Calculated properties

[PBEsol on r²SCAN+rVV10 geometries] tetragonal PbTiO3(001) thin film (space group P4mm) with platinum (001) top and bottom electrodes shorted together, 17 cation planes thick, ending in TiO2, fcc Pt strained to fit the film, abrupt single-domain model, with Nb in place of all the outermost cations at its top interface (remark: not checked against measurements; a band edge may be pinned at the Fermi level; such voltages were far off in lab checks, mostly with the wrong sign): V_bi at D = 0 (top electron barrier minus bottom) = -0.14 V
[r²SCAN+rVV10] a shorted capacitor of polar (Pca21) Hf0.5Zr0.5O2 (001) between Mo(110) electrodes, 8 cation planes thick, ordered alloy, bcc Mo strained to fit the film, abrupt single-domain model, polarization counted from cubic fluorite, with 1/2 F added for each outermost cation at its top interface (remark: not checked against measurements; such voltages were far off in lab checks, mostly with the wrong sign): V_bi at D = 0 (top electron barrier minus bottom) = -0.01 V
[LDA on r²SCAN+rVV10 geometries] wurtzite Al0.67Sc0.33N(0001) film sandwiched between two Pt(111) electrodes under short-circuit boundary conditions, 8 cation planes thick, ordered alloy with zigzag chains of the rarer cation, fcc Pt strained to fit the film, single domain, with 1 N added for each outermost cation at its top interface (remark: not checked against measurements; an interface reacted; such voltages were far off in lab checks, mostly with the wrong sign): V_bi at D = 0 (top electron barrier minus bottom) = 0.05 V
[r²SCAN+rVV10] ferroelectric o-phase (Pca21) Hf0.5Zr0.5O2 (001) layer between two grounded W (110) contacts, 8 cation planes thick, ordered alloy, bcc W strained to fit the film, abrupt single-domain model, polarization counted from cubic fluorite, with W in place of all the outermost cations and 1 O added for each outermost cation at its top interface (remark: not checked against measurements; such voltages were far off in lab checks, mostly with the wrong sign): V_bi at D = 0 (top electron barrier minus bottom) = 0.06 V
[PBEsol on r²SCAN+rVV10 geometries] a shorted capacitor of polar (Pca21) Hf0.5Zr0.5O2 (111) between Ru(0001) electrodes, 6 cation planes thick, ordered alloy, hcp Ru strained to fit the film, abrupt single-domain model, polarization counted from cubic fluorite, with Al in place of all the outermost cations and 1/2 O removed for each outermost cation at its top interface (remark: not checked against measurements; such voltages were far off in lab checks, mostly with the wrong sign): V_bi at D = 0 (top electron barrier minus bottom) = 0.00 V
[RPBE on r²SCAN+rVV10 geometries] wurtzite Al0.67Sc0.33N(0001) film sandwiched between two Al(111) electrodes under short-circuit boundary conditions, 8 cation planes thick, ordered alloy with zigzag chains of the rarer cation, fcc Al strained to fit the film, abrupt single-domain model, with 1 N removed and 1 O added for each outermost cation at its top interface (remark: not checked against measurements; an electrode reconstructed; carriers spilled into the film in r2SCAN+rVV10, so barriers and fields reflect a pinned band edge, not the interface; such voltages were far off in lab checks, mostly with the wrong sign): V_bi at D = 0 (top electron barrier minus bottom) = -0.78 V